Calculated properties

* Li$_3$PO$_4$ (lithium orthophosphate) (space group #121): r²SCAN electron effective mass 0.62 m0
* ZnBe$_3$TeS$_3$ (space group #160): HSE06 electron effective mass 0.35 m0
* PbNiTh (space group #216): LDA (remark: doubtful: the gap is so narrow that the bands may be inverted) electron effective mass 0.24 m0
* MgCd2CuO4 (space group Cmmm): HSE06 electron effective mass 0.26 m0
* Hg$_2$SeS (space group #11): HSE06+D3(BJ) electron effective mass 0.40 m0
* Li3Ba3SbBi2 (space group P-62m): PBEsol electron effective mass 0.24 m0
* MgCuP (space group F-43m): r²SCAN electron effective mass 0.44 m0
* Lu$_4$S$_5$O$_3$ (space group #8): PBEsol (remark: doubtful) electron effective mass 1.45 m0
* Li4Sr4Bi3Sb (space group I4mm): r²SCAN (remark: doubtful) electron effective mass 0.53 m0
* Ta$_4$ZnCa$_3$N$_4$O$_8$ (space group #111): r²SCAN (remark: doubtful) electron effective mass 0.38 m0
* Cu4Al2InBS8 (space group C2): PBEsol+D3 electron effective mass 0.21 m0
* NaLiBe2As2 (space group P-3m1): r²SCAN electron effective mass 0.41 m0
* BiCa$_2$F (space group #129): SCAN+rVV10 electron effective mass 0.90 m0
* Ga2TeSe4 (space group C2/m): LDA (remark: doubtful) electron effective mass 0.35 m0
* GaAlCuAgSe$_4$ (space group #6): HSE06 electron effective mass 0.14 m0
* Zn$_6$Cd$_2$SeS$_5$Te$_2$ (space group #8): PBEsol electron effective mass 0.12 m0